Calculated properties

Crystal & Symmetry & Theory & Result & measured \\
\hline
CsLuGeO4 & Pna21 & r2SCANh & calculated minimum direct band gap 5.08 eV; density 5.11 g/cm³; formation energy ΔE$_{cp}$ relative to the most competing phases 73 meV atom⁻¹ & - \\
Li$_3$La$_5$Ti$_6$Nb$_2$O$_{26}$ & P2 & HSE06 & calculated minimum direct band gap 3.78 eV; calculated SOC-corrected band gap 3.66 eV & - \\
GeS$_2$ & P$\bar{3}$m1 & HSE06+D3 & calculated minimum direct band gap 1.77 eV; density 4.04 g/cm³; formation energy ΔE$_{cp}$ relative to the most competing phases 94 meV atom⁻¹ & GeS2 (orthorhombic, Fdd2): density 2.942 g/cm³ (287 K) \\
Te$_3$SeO$_8$ & P$\bar{1}$ & HSE06+D3 & calculated minimum direct band gap 4.06 eV; density 5.67 g/cm³; formation energy ΔE$_{cp}$ relative to the most competing phases -3 meV atom⁻¹ & - \\
CdZnTeS & P3m1 & HSE06 & calculated minimum direct band gap 1.47 eV; density 5.14 g/cm³; formation energy ΔE$_{cp}$ relative to the most competing phases 78 meV atom⁻¹ & - \\
CaCeP$_2$ & I4$_1$/amd & HSE06 & calculated minimum direct band gap 1.02 eV & - \\
LiLuF4 & I41/a & HSE06 & calculated minimum direct band gap 10.13 eV & band gap 11.0 eV (scheelite) \\
Cs$_4$ZnGa$_2$SnTe$_8$ & P2 & HSE06 & calculated minimum direct band gap 2.09 eV; calculated SOC-corrected band gap 1.83 eV & - \\
NaBa$_2$CaHf$_3$TaO$_{12}$ & P1 & HSE06 & calculated minimum direct band gap 4.62 eV & - \\
Ba$_2$Ge & Pnma & HSE06 & calculated minimum direct band gap 0.31 eV & - \\
Nb$_2$MoO$_8$ & Cm & HSE06 & calculated minimum direct band gap 3.44 eV & - \\
InGaS$_2$ & P2/m & HSE06 & calculated minimum direct band gap 2.76 eV & - \\